Calculated properties

1. CH4 on clean GaP(110), adsorbed without dissociation, 0.80/nm²: ωB97M-V//r2SCAN+rVV10 (remark: the same calculation in r2SCAN+rVV10 missed its lab check) adsorption energy (negative if bound) -0.23 eV
2. SnO2 (P42/mnm) doped on the O site at an atomic ratio S/(S + O) = 1.04% (5.7×10²⁰ cm⁻³), periodic array of neutral dopants, undoped r2SCAN lattice, site symmetry m, no SOC: LAK on r2SCAN geometries (remark: not checked against measurements; another form is close in energy, and other methods may prefer it) calculated mean energy of the S p level in the gap (above the valence band edge) 0.35 eV, calculated bottom of the S p level in the gap (above the valence band edge) 0.34 eV, calculated top of the S p level in the gap (above the valence band edge) 0.37 eV, filling of the S p level in the gap 100 %, share on S of the S p level in the gap 46 %
3. reaction CoCp2* → Co(cyclo[CCHCHCHCH])(Cp)* + H* on Co/Si-terminated CoSi(100) precovered with 3.8 I per nm², surface cell area 1.56 nm²: r2SCAN+rVV10//rev-vdW-DF2 (remark: the same calculation in rev-vdW-DF2 missed its lab check on clean surfaces' barriers; the search may have missed a lower arrangement of the layer; the slab's lower magnetic state isn't used) activation barrier from the adsorbed reactant 0.25 eV, energy of the transition state less that on the clean surface, both relative to the gas -0.77 eV
4. Si-O bond of Si(OH)3-OC2H5 (model cluster of deposited SiO2) cleaved in water by the OH⁻ ion, plus 3 explicit H2O, etchant conc. 1 M, proceeding associatively: ωB97M-V/SMD//B3LYP-D4 (remark: this method missed its lab check; the change with temperature is unreliable) Gibbs energy barrier at 80 °C (largest rise from the reactants or any minimum reached first) 51.2 kJ/mol, log10 of the Eyring rate per bond in s⁻¹ (80 °C, 1 mol/L of etchant) 5.3
5. the aqueous oxidation of the Si-H bond of Si(SiH3)3-H (a cluster model of silicon) by HOCl, 3 further explicit waters, etchant at 1 mol/L, one-step oxidation: ωB97M-V/SMD//B3LYP-D4 (remark: this method missed its lab check; only the oxidant's O transfer was searched, and its Cl transfer may be much faster) gas-phase electronic part of the Gibbs energy barrier at 25 °C 142.9 kJ/mol, continuum solvation part of the Gibbs energy barrier at 25 °C -45.8 kJ/mol, zero-point part of the Gibbs energy barrier at 25 °C -4.5 kJ/mol
6. diamond cubic Si, (Te_Si–Zn_Si) defect complex, charge +1, spin 1/2, about Cs symmetry, nucleus: Si with 4 Si at 2.35 to 2.36 Å, 3.79 Å from the atom with the most spin, mean of 2 alike: HSE06 (remark: probably depends on the cell's size; the isotropic part lacks core polarization) principal ²⁹Si hyperfine value (smallest in size) -2.23 MHz, principal ²⁹Si hyperfine value (middle in size) -2.35 MHz, principal ²⁹Si hyperfine value (largest in size) -11.6 MHz
7. IM2 (aqueous Si–Ge cleavage by OH⁻, Si(GeH3)(OH)2-GeH3 cluster model of SiGe), no further explicit waters, etchant at 1 mol/L, associative path; at this point: with the bond broken and a new group on the center: ωB97M-V/SMD//B3LYP-D4 intrinsic atomic orbital charge on the central Si 1.59 e, intrinsic atomic orbital charge on the leaving Ge -0.41 e
8. the reaction SiH2I2* → SiH2I* + I* on Si-terminated Mo3Si(110) precovered with 14.8 F per nm², 1.35 nm² cell: RPBE//rev-vdW-DF2 (remark: the layer has a lower arrangement that the search missed; the surface itself rearranges; counts from the reactant's rearranged layer; the top may be too high, as its layer is in a higher form than the reactant's; may include a further rebuilding of the surface; only an estimate, as no saddle converged) energy of the transition state relative to the gas-phase reactant 4.04 eV
9. a free-standing (001) film of 6 cation layers cut from polar orthorhombic (Pca21) ZrO2, polar axis c, 1×2 cell, with 2 × (OH⁻ added on the positive face and H⁺ added on the negative face), doped with 1 Ba for Zr and 1 O vacancy per 53 Å² cell, dopants in the outermost cation layer at the polarization's negative face: r2SCAN+rVV10 (remark: not checked against measurements; includes a lasting rearrangement of the host) solution energy (taking up rock-salt BaO and giving off monoclinic ZrO2) -2.010 eV per Ba
10. cubic Y2O3, vanadium atom occupying an Y lattice site, most stable geometry for each charge state: HSE06 (remark: the supercell may bias an open shell's anisotropy; not checked against measurements) lowest principal value of the elastic dipole (positive if it expands the crystal) (charge -1, Fermi level at the valence band top) -5.4 eV, middle principal value of the elastic dipole (positive if it expands the crystal) (charge -1, Fermi level at the valence band top) -5.4 eV, highest principal value of the elastic dipole (positive if it expands the crystal) (charge -1, Fermi level at the valence band top) -2.4 eV
11. cuprite Cu2O, Ir_Cu: r2SCAN with HSE06 band edges (remark: a charge may not be stable; a further charge may be stable) highest stable charge 2 e, lowest stable charge -2 e
12. bare tetragonal SrTiO3(001), TiO2-ended, ordered monolayer of the thiol C12H26S (R-SH → RS* + H*, R = dodecyl, H* on a surface anion): optB88-vdW on rev-vdW-DF2 geometries (remark: this kind of calculation missed its lab check; at one density or more, protons moved, so the layer isn't quite the equation's product) packing density with the lowest energy per molecule (out of 3.3 and 4.95) 4.95 molecules/nm²